Simulation summary

We ran HISS on an As DB [one Al, one Ga, one In back-bonded] near the Al2O3/As-terminated In0.5Ga0.5As(001) interface (1.1 Å into the In0.5Ga0.5As from interface 1, the upper As-terminated (001) face of In0.5Ga0.5As against Al2O3, total charge 0, reaction: As-H + H′2 → As-H′ + HH′) (remark: one path at one site in one model; an end point may not be fully relaxed; more than one step, with one saddle converged; not checked against measurements) and found that its energy of the transition state relative to the neutral passivated site alone and H2 in the gas is 1.55 eV.

When a dangling bond of Ge3≡Ge• type near the Ge(001)/HfO2 interface (0.7 Å into the Ge from interface 2, the lower (001) face of Ge against HfO2, total charge 0, reaction: Ge-H + H′2 → Ge-H′ + HH′) is calculated with r2SCAN (remark: one path at one site in one model; an end point may not be fully relaxed; more than one step, with one saddle converged; not checked against measurements), the energy of the transition state relative to the neutral passivated site alone and H2 in the gas is 1.23 eV.

We ran HSE06 on a near-interfacial As DB backed by one Al and two Ga in the Al2O3/GaAs(001) heterostructure (As-terminated substrate) (1.0 Å into the GaAs from interface 2, the lower As-terminated (001) face of GaAs against Al2O3, total charge 0, reaction: As-H + H′2 → As-H′ + HH′) (remark: one path at one site in one model; more than one step, with one saddle converged; not checked against measurements) and found that its energy of the transition state relative to the neutral passivated site alone and H2 in the gas is 1.91 eV.